| compound | space group | method | remark | hole conductivity effective mass (directional harmonic mean) [m_0] |
|---|---|---|---|---|
| chalcopyrite ZnGeN2 | - | DFT (r2SCAN) | - | 0.446 |
| TaLaSr2O6 | C2/m | DFT (r2SCAN) | - | 3.226 |
| ordered Mo0.5W0.5S3 | P4/n | DFT (r2SCAN) | doubtful: it relaxed to a cell whose proportions differ from the given one's by over 8% | 2.423 |
| Al6P5Sb | P3m1 | optB88-vdW | - | 0.291 |